DFT-r2SCAN run on CeMg₂P₂ in P-3m1, No. 164 finished: optical dielectric constant (real part, 633 nm) = 4.5, imaginary relative permittivity (2nk) at 633 nm = 2.5
DFT-r2SCAN run on BaCa₂Pt₂ in I4/mmm, No. 139 finished: absolute value of eQV_zz/h at the calcium nucleus = 0.319 MHz, highest Ca NQR frequency = 0.068 MHz
DFT-r2SCAN run on Hf₂SbAs in R3m, No. 160 finished: volume-specific absorption cross-section σ_abs/V of a small sphere in H₂O (400–700 nm) = 13 μm²/μm³, volume-specific absorption cross-section σ_abs/V of a small sphere in H₂O (700–1350 nm) = 4.9 μm²/μm³
DFT-r2SCAN run on PaPtCu in P63/mmc finished: calculated energy gap including spin-orbit interaction = 0.00 eV
DFT-r2SCAN run on NaCeO(AsO₄) in C2/c, No. 15 finished: number of electrons in occupied 5d states per Ce atom = 1.4, centroid of the occupied Ce 5d PDOS (E_VBM = 0) = -2.67 eV, number of electrons in occupied 4f states per Ce atom = 0.9, centroid of the occupied Ce 4f PDOS (E_VBM = 0) = -1.07 eV, number of electrons in occupied 4s states per As atom = 0.5, centroid of the occupied As 4s PDOS (E_VBM = 0) = -7.93 eV
r2SCAN+rVV10 run on Ag₂CuSnTe₄ in I-42m, No. 121 finished: formation energy = -0.11 eV atom⁻¹
DFT-r2SCAN run on MnRuIr2 in P4/mmm finished: plasma frequency = 4.53 eV, r.m.s. Fermi speed = 3.63 ×10⁵ m/s, bulk resistivity × electron mean free path = 9.57 ×10⁻¹⁶ Ω m², lowest Drude plasma frequency = 3.31 eV, maximum plasma frequency = 5.03 eV, resistivity–mean free path product along the best axis = 7.77 ×10⁻¹⁶ Ω m²
DFT-HSE06 run on C₄H₇NO₆ in P2₁/c, No. 14 finished: calculated Eg (direct) = 5.27 eV, calculated energy gap including spin-orbit interaction = 5.06 eV
DFT-r2SCAN run on Y2Zn5In in Cmcm finished: PDOS(EF) of yttrium 4d orbitals per eV per atom of Y = 1.01, PDOS(EF) of zinc 3d orbitals per eV per atom of Zn = 0.010, PDOS(EF) of indium 5s orbitals per eV per atom of In = 0.016, PDOS(EF) of indium 5p orbitals per eV per atom of In = 0.58
DFT-HSE06 run on NiMn(PO₄)₂ in P2₁/m, No. 11 finished: calculated band-gap energy = 2.05 eV
r2SCAN+U shifted to the HSE06 gap run on CdCrF₆ in R-3, No. 148 finished: long-wavelength refractive index = 1.62, high-frequency dielectric constant ε∞ = 2.62, optical constant n at 589 nm = 1.64, zero-frequency electronic birefringence Δn(0) = 0.010, birefringence Δn at 589 nm = 0.012, Abbe's number = 30
DFT-r2SCAN run on Sr₂Au₄Ge₃As in P-4m2, No. 115 finished: worst-axis ρ0λ = 33.2 ×10⁻¹⁶ Ω m²
r2SCAN+rVV10 run on C₂₈H₂₀Cl₆N₄ in P-1, No. 2 finished: shortest C–H bond length = 1.08 Å, shortest C–N bond length = 1.28 Å, C–C nearest-neighbor distance = 1.37 Å, shortest C–Cl bond length = 1.77 Å
DFT-r2SCAN run on Ba₈Zr₃Sb₄O₂₄ in I4/mmm, No. 139 finished: energy above the convex hull = 0.0 meV per atom, cohesion energy = 5.72 eV atom⁻¹, D_calc = 6.52 g cm⁻³, formation energy with SOC = -2.853 eV atom⁻¹
r2SCAN+rVV10 run on Rb₃Tl₃PuBr₈ in R-3m, No. 166 finished: me* = 0.62 m_0
r2SCAN+rVV10 run on KPaCl₆ in C2/m, No. 12 finished: mean net atomic charge of K from Bader analysis = 0.90 e, mean net atomic charge of Pa from Bader analysis = 2.67 e, mean net atomic charge of Cl from Bader analysis = -0.59 e
r2SCAN+U run on ZnNiTe₃O₈ in C2, No. 5 finished: net spin moment = 0.00 Bohr magnetons per atom
DFT-r2SCAN run on Ti₃NTe in Cmcm, No. 63 finished: number of electrons in occupied 5p states per Te atom = 4.4, tellurium 5p band centre (filled states only, Fermi level at zero) = -5.22 eV
DFT-r2SCAN run on BaAuZn₂Al in I4mm, No. 107 finished: mean atomic volume = 22.6 Å³/atom
DFT-HSE06 run on C₁₆H₁₄CuO₆ in P2₁/c, No. 14 finished: calculated Eg (direct) = 3.53 eV
r2SCAN+U run on Sr3CoRuO6 in C2/c finished: DOS effective mass md* of the conduction band = 7.1 m_0, effective density of states for electrons at T = 300 K = 4.7e+20 cm⁻³, ΔE to next CB (same spin) = 0.02 eV, effective mass of holes = 13 m_0, hole density-of-states effective mass = 12 m_0, VB effective density of states at 300 K = 1e+21 cm⁻³
DFT-r2SCAN run on Y₆SbO₁₂ in R-3, No. 148 finished: saturation magnetization = 0.045 T, spin polarization at EF = -100 %
DFT-r2SCAN run on Sc₈MgZr₂ in C2/m, No. 12 finished: worst-axis ρ0λ = 50.4 ×10⁻¹⁶ Ω m²
DFT-r2SCAN run on Zr₂Rh₅Si in Pbam, No. 55 finished: number of electrons in occupied 4d states per Zr atom = 2.9, zirconium 4d band centre (filled states only, Fermi level at zero) = -3.30 eV, number of electrons in occupied 4d states per Rh atom = 8.3, rhodium 4d band centre (filled states only, Fermi level at zero) = -2.81 eV, number of electrons in occupied 3p states per Si atom = 2.8, silicon 3p band centre (filled states only, Fermi level at zero) = -4.23 eV